Crystal	Space group	Case	Functional	Remark	Defect formation energy [eV]
Pb4Sn4S7Se	Pm	neutral V_S (site 7 of 7), 32-site supercell, all Δμ = 0 relative to the elemental phases	optB88-vdW	doubtful: it includes the strain energy of another functional's geometry	2.21
TaNb3W2C3	P3m1	neutral V_Nb (site 3 of 3), 36-site supercell, all Δμ = 0 relative to the elemental phases	r2SCAN+SOC	doubtful: it includes the strain energy of another functional's geometry	4.34
Hg3ZnSe2Te2	R3m	neutral Hg-on-Se antisite (next to 1 Hg and 3 Zn), 32-atom cell, from the pure elements	DFT-HSE06	doubtful: it includes the strain energy of another functional's geometry	2.69
α-cristobalite GeO2	P41212	neutral H_i, 24-atom host supercell, Ge-rich regime	PET-OMat-S (machine-learned potential)	-	0.84